DFT results

Formula  Space group  System  Method  Result  lab value
ScOCl  R-3m  -  r2SCAN  E_f -3.27 eV/atom  ScOCl (Pmmn): formation enthalpy = -957.3 kJ/mol (298 K)
Al2O3: α-Al2O3 with 1 O and 4 H added, in charge state +2, structure fd9da9  -  -  Ours   (PBEsol)  ΔE vs. initial structure -2.09 eV  -
homoepitaxial growth of Al on Al(100) strained by −2%, at 290 K and a flux of 3 ML s⁻¹  -  -  PBE  activation energy for step descent 0.563 eV  -
hexagonal Hf4CS  P6_3/mmc  (10-10)-oriented surface  r2SCAN  surface formation energy 2.16 J/m2  -
tetragonal BaCN2  -  -  HSE06  theoretical direct gap Eg^dir 4.03 eV  -
orthorhombic ZrGe2  Cmcm  He in an interstitial position (He_{i})  r2SCAN  binding energy of a single interstitial He atom -2.75 eV; lattice volume expansion due to a single helium interstitial 8.2 Å³; change in total cell magnetisation on addition of one helium atom 0.00 Bohr magnetons  -
monoclinic LiSO3Cl  C2/m  -  HSE06  theoretical direct gap Eg^dir 6.44 eV  -
tetragonal Bi2YO4I  P4/mmm  -  HSE06+D3  net spin moment 0.00 μB per atom  -